DFT results

| Crystal | Symmetry | Method | Result |
|---|---|---|---|
| La3Ir4Ge4 | Immm | r2SCAN meta-GGA | electronic density of states N(E_F) with SO coupling 0.46 per eV per atom |
| Sr3OsO6 | P-1 | r2SCAN meta-GGA | compression modulus 110 GPa |
| C21H23NO5S | P1 | r2SCAN + spin-orbit coupling | r2SCAN band gap with spin-orbit coupling 3.17 eV |
| Ca2CuIn8 | P4/mmm | r2SCAN meta-GGA | interband ε_2 at 0.5 eV 110; interband ε_2 at 0.75 eV 83; interband ε_2 at 1 eV 49; interband ε_2 at 1.25 eV 44; interband ε_2 at 1.5 eV 41; interband ε_2 at 2 eV 18 |
| FeRhSbO6 | P-31c | r2SCAN+U | elastic constant C11 347 GPa; elastic constant C12 168 GPa; elastic constant C13 131 GPa; elastic constant C33 221 GPa; elastic constant C44 97.2 GPa; elastic constant C15 -12.6 GPa |
| C16H12Cl2OS | P2_1 | r2SCAN+rVV10 | 2p-projected electron count per C site in the occupied bands 2.8; barycentre of the filled part of the C 2p band referenced to the valence band edge E_v -5.68 eV; 1s-projected electron count per H site in the occupied bands 0.7; barycentre of the filled part of the H 1s band referenced to the valence band edge E_v -6.51 eV; 2p-projected electron count per O site in the occupied bands 4.6; barycentre of the filled part of the O 2p band referenced to the valence band edge E_v -3.89 eV |
| ScPd2InGa2 | P-3m1 | r2SCAN meta-GGA | real part of the dielectric constant at a wavelength of 633 nm -9.3; absorptive part ε_2 of the complex permittivity for 633 nm light 14 |
| Bi12AlO20 | I23 | r2SCAN meta-GGA | formation energy -1.40 eV atom⁻¹ |
| Sr4Fe3ReO12 | Im-3m | r2SCAN+U | average Bader charge of Sr 1.64 e; average Bader charge of Fe 1.91 e; average Bader charge of Re 3.08 e; average Bader charge of O -1.28 e |
| Cs2Na2CeO4 | C2/m | r2SCAN meta-GGA | E_above_hull 44 meV atom⁻¹; cohesive energy per atom 4.21 eV atom⁻¹; density ρ 5.08 g/cm^3 |
| Sr2Ni2AsP | P-6m2 | r2SCAN meta-GGA | magnetization M 0.03 μ_B/atom |
| ScHfPd6 | P4/mmm | r2SCAN meta-GGA | nearest-neighbour bond length d(Hf–Pd) 2.80 Å; nearest-neighbour Pd–Pd distance 2.80 Å; nearest-neighbour bond length d(Sc–Pd) 2.81 Å |